Compound; Symmetry; System; Functional; Result
ordered SnHgSe0.5Te1.5; R-3m; cell parameters taken from Pb2Hg2SeTe3; r2SCAN meta-GGA; D(E) averaged from about 0.2 eV below to about 0.2 eV above EF 0.343 states/eV per atom
BiInO8Sb2; I-4; -; CHGNet 0.3.0+D3(BJ) (machine-learned potential); lowest ω_opt(Γ) (< 0 if imaginary) -72.52 cm⁻¹
Lu2Ni2Zn; Immm; uniaxial [100] strain of -1.5%; r2SCAN meta-GGA; "unit-cell edge length a 4.067 Å; lattice parameter b 5.297 Å; c 7.915 Å; calculated density 10.38 g cm⁻³; average nearest-neighbor distance 2.568 Å; d_min(Lu–first shell) 2.758 Å"
BaC5LaTi2; P4/mmm; -; SevenNet-l3i5 (machine-learned potential); lowest ω_opt(Γ) (< 0 if imaginary) 72.56 cm⁻¹
MgZr4N5; Immm; -; HSE06 hybrid DFT; D(E) averaged from about 0.2 eV below to about 0.2 eV above EF 0.196 states/eV per atom
BiCsKLaTe4; P2/m; -; sX-LDA; calculated smallest direct gap 1.842 eV
CrRbSe2; R-3m; -; OFR2; E_f -0.9 eV per atom
CoNi9Pt2; P4/mmm; cell parameters taken from Mn2CoNi9; r2SCAN meta-GGA; "average nearest-neighbor distance 2.457 Å; average distance from the Pt site to its 12 nearest neighbors 2.527 Å"
C3MoTaTi; P3m1; under 8 GPa pressure; HSE06 hybrid DFT; volume per atom 10 Å3/atom
Br3CF3Ge; C2/m; under 3 GPa pressure; HSE06+D3; "unit-cell edge length a 11.74 Å; lattice parameter b 8.806 Å; c 6.356 Å; calculated density 3.856 g cm⁻³; average nearest-neighbor distance 1.763 Å; d_min(C–first shell) 1.337 Å"
copper metavanadate (CuV2O6); P-1; -2.4% (001) biaxial strain; PET-OMat-S (machine-learned potential); volume per atom 13 Å3/atom
tetragonal yttrium dicarbide; I4/mmm; +5.4% shear deformation between [100] and [001]; MN15-L; "D(E) averaged from about 0.2 eV below to about 0.2 eV above EF 0.249 states/eV per atom; average band velocity magnitude at EF 9.486 10⁵ m/s"